First-principles data

When SiCl$_4$ on a fluorinated β-Ga$_2$O$_3$(010) slab with 2.9 terminal and 8.7 bridging F per square nanometre (coverage 0.73 per nm², intact) is calculated with r2SCAN+rVV10 (remark: the surface is metastable, as it has a lower form; at best metastable, as a reacted form is lower in r2SCAN+rVV10), the minimum Cl-Ga distance between adsorbate Cl and surface Ga is 2.45 angstrom, the minimum Si-F distance between adsorbate Si and surface F is 1.81 angstrom and the largest change in Si–Cl bond distance upon adsorption is 0.144 angstrom.

We ran r2SCAN+rVV10 on MoO2Cl2 adsorbed on amorphous InGaZnO4 with 6.9 OH per nm² (coverage 0.86 per nm², intact) (remark: partly dissociated, with a bond stretched by over 18%; one small patch, and a learned potential made the glass; the surface is metastable, as it has a lower form; at best metastable, as a reacted form is lower in r2SCAN+rVV10; a bond of the surface opens) and found that its minimum Cl-Ga distance between adsorbate Cl and surface Ga is 2.34 angstrom, its minimum Mo-O distance between adsorbate Mo and surface O is 1.91 angstrom, its minimum O-Zn distance between adsorbate O and surface Zn is 2.19 angstrom, its shortest H···O hydrogen-bond distance (surface O-H donor) is 1.68 angstrom, its largest change in Mo–Cl bond distance upon adsorption is 0.562 angstrom and its largest change in Mo–O bond distance upon adsorption is 0.036 angstrom.

When atomic Cl/GaAs(110), clean surface (coverage 0.74 per nm²) is calculated with r2SCAN+rVV10, the minimum Cl-Ga distance between adsorbate Cl and surface Ga is 2.18 angstrom.

When SiCl4 adsorbed on GaN(0001), with H on three in four of the top Ga atoms (coverage 0.95 per nm², intact) is calculated with r2SCAN+rVV10 (remark: the slab has an unscreened polarization field; at best metastable, as a reacted form is lower in r2SCAN+rVV10; a bond of the surface opens), the minimum Cl-Ga distance between adsorbate Cl and surface Ga is 2.70 angstrom and the largest change in Si–Cl bond distance upon adsorption is 0.030 angstrom.